{"compound": "ordered Mg₀.₂Cd₀.₄Zn₀.₄O", "space_group": "R3m, no. 160", "system": "biaxially strained by -1% in the (101̄0) plane", "method": "DFT (PBEsol)", "minimum optical phonon frequency ω_min at the Γ point (imaginary modes negative) [cm-1]": 29.75}
{"compound": "MnS", "space_group": "Cmc2₁, no. 36", "method": "PBEsol+DMFT", "largest long-lived d-shell local moment in the paramagnetic state [Bohr magnetons]": 4.713, "largest instantaneous d-shell magnetic moment [Bohr magnetons]": 4.743}
{"compound": "YPdP", "space_group": "F4̄3m, no. 216", "method": "DFT (PBEsol)", "volume [A^3/atom]": 20}
{"compound": "KNa3SiCN4", "space_group": "Cm", "method": "PBEsol+D3(BJ)", "computed electronic band gap [eV]": 1.0}
{"compound": "ordered Ta₀.₅Nb₀.₅W₄Mo", "space_group": "P1̄, no. 2", "method": "hybrid DFT (HSE06)", "N(E) within ~0.4 eV of EF [states/eV per atom]": 0.308}
{"compound": "ordered Hf₀.₅Ti₀.₅Se₀.₇₅S₁.₂₅", "space_group": "P1, no. 1", "method": "DFT (LDA)", "remark": "doubtful: it includes the strain energy of another functional's geometry", "ΔH_mix relative to HfTiS₄ (C2/c) and HfTiSe₄ (C2/c) [meV/atom]": 2.442}
{"compound": "PdCuO₂", "space_group": "R3̄m, no. 166", "method": "DFT (PBEsol)", "volume [A^3/atom]": 11}
{"compound": "Ti₂ZrNi₄Sb₄", "space_group": "I4̄2m, no. 121", "system": "+4.5% shear, axes [100] and [001]", "method": "DD-r²SCANH+SOC", "computed electronic band gap [eV]": 0.9}
{"compound": "Na₂ZnO₂", "space_group": "I4/mmm, no. 139", "method": "SevenNet-0 (machine-learned potential)", "stiffness matrix element C11 [GPa]": 59.80, "stiffness matrix element C12 [GPa]": 17.74, "stiffness matrix element C13 [GPa]": 20.58, "stiffness matrix element C33 [GPa]": 143.9, "stiffness matrix element C44 [GPa]": -1.40}
{"compound": "ordered CdSnAsP₀.₅Sb₀.₅", "space_group": "C2, no. 5", "method": "DFT (r2SCAN)", "mass density [g cm⁻³]": 5.452, "average nearest-neighbor distance [Å]": 2.604, "a [Å]": 13.54, "length of lattice vector b [Å]": 6.199, "unit cell dimension c [Å]": 6.204, "lattice parameter β (conventional cell) [°]": 116.5}
{"compound": "Nb₃ZrS₅Te₃", "space_group": "P3m1, no. 156", "method": "BEEF-vdW", "volume [A^3/atom]": 24}
{"compound": "ordered AlP₀.₂As₀.₄Sb₀.₄", "space_group": "Imm2, no. 44", "method": "PET-OMat-S (machine-learned potential)", "volume [A^3/atom]": 25}
{"compound": "TiSTe", "space_group": "P3̄m1, no. 164", "method": "HSEsol", "N(E) within ~0.2 eV of EF [states/eV per atom]": 0.363}
{"compound": "Ca₂PtIn", "space_group": "P4/mmm, no. 123", "method": "OFR2", "computed electronic band gap [eV]": 0.0}
{"compound": "ordered MgAs₀.₅P₃.₅", "space_group": "P1, no. 1", "system": "+2% (001) biaxial strain, out-of-plane dimension fixed", "method": "hybrid DFT (HSE06)", "remark": "without LO-TO splitting", "ω_max(Γ) [cm-1]": 485}
{"compound": "Mg₆Tl₂N", "space_group": "Fm3̄m, no. 225", "method": "MS0", "volume [A^3/atom]": 19}
{"compound": "Rb₂TeCl₄I₂", "space_group": "I4/mmm, no. 139", "system": "at p = 4.5 GPa", "method": "DFT (PBEsol)", "volume [A^3/atom]": 28}
{"compound": "ZrWGe", "space_group": "P6̄2m, no. 189", "method": "PET-OMAD-S (machine-learned potential)", "minimum optical phonon frequency ω_min at the Γ point (imaginary modes negative) [cm-1]": 108.9}
{"compound": "RbSnInF6", "space_group": "P1", "method": "PET-MAD-S 1.6 (machine-learned potential)", "remark": "doubtful; without LO-TO splitting", "ω_max(Γ) [cm-1]": 530}
{"compound": "BaAu2SiSe4", "space_group": "I222", "method": "PBEsol+D3", "electron band mass [mₑ]": 0.26}
{"compound": "K₄AuBr₂Cl", "space_group": "P2/m, no. 10", "system": "constrained to the Rb₄AuBr₂Cl lattice", "method": "RS-DDH", "computed electronic band gap [eV]": 5.3}
{"compound": "BaRh3B2", "space_group": "P6/mmm", "system": "+1% biaxial strain in the (0001) plane", "method": "optB88-vdW", "N(E) within ~0.2 eV of EF [states/eV per atom]": 0.303, "total energy per atom referenced to zero strain [meV/atom]": 3.123, "mean biaxial stress (tension positive) [GPa]": 3.565}
{"compound": "La₂TiTe", "space_group": "R3̄m, no. 166", "method": "hybrid DFT (HSE06)", "remark": "not the ground state", "magnetic moment [μB/atom]": 0.9}
{"compound": "MgCN₂", "space_group": "R3̄m, no. 166", "method": "DFT (r2SCAN)", "static relative permittivity": 8}
{"compound": "Ga2ZnGeN4", "space_group": "I-4", "method": "DFT (PBEsol)", "volume [A^3/atom]": 11}
{"compound": "Pb₂SiGe₂C", "space_group": "P3m1, no. 156", "method": "PET-MAD-S 1.6 (machine-learned potential)", "stiffness matrix element C44 [GPa]": 27.36, "frequency of the highest optical mode at Γ in the computed cell [cm-1]": 606.6, "ΔH_mix relative to Pb₂SiGe₃ (P3m1) and Pb₂SiC₃ (P3m1) [meV/atom]": 60.30, "ν_VRH": 0.297, "isotropic aggregate VP [km/s]": 3.850, "transverse wave speed cT in a polycrystalline solid [km/s]": 2.067}
{"compound": "AlBiO4", "space_group": "Cmcm", "method": "PBEsol+D3(BJ)", "remark": "doubtful: it includes the strain energy of another functional's geometry", "formation energy from the elements [eV atom⁻¹]": -1.6}
{"compound": "BaRuAs", "space_group": "P4/nmm, no. 129", "system": "biaxially strained by +2% in the (001) plane", "method": "LDA+SOC", "N(E) within ~0.2 eV of EF [states/eV per atom]": 0.678}
{"compound": "MgLu₂CoO₆", "space_group": "R3̄, no. 148", "method": "PBEsol+U", "remark": "doubtful: the run may have ended in a false, metastable or unconverged electronic or spin state", "N(E) within ~0.2 eV of EF [states/eV per atom]": 0.305, "DOS spin polarization near EF [%]": 87.21, "largest local spin magnetic moment μ_spin [Bohr magnetons]": 2.526}
{"compound": "CsYLuF₇", "space_group": "Amm2, no. 38", "method": "DFT (r2SCAN)", "volume [A^3/atom]": 17}
{"compound": "Rb₂PdAsP", "space_group": "P2₁/m, no. 11", "method": "DFT (PBEsol)", "volume [A^3/atom]": 29}
{"compound": "ordered In₀.₅Al₁.₅O₃", "space_group": "R3̄, no. 148", "method": "PET-MAD-S 1.6 (machine-learned potential)", "stiffness matrix element C44 [GPa]": 80.55, "ν_VRH": 0.254, "isotropic aggregate VP [km/s]": 8.487, "transverse wave speed cT in a polycrystalline solid [km/s]": 4.877, "ΘD (elastic) [K]": 747.5}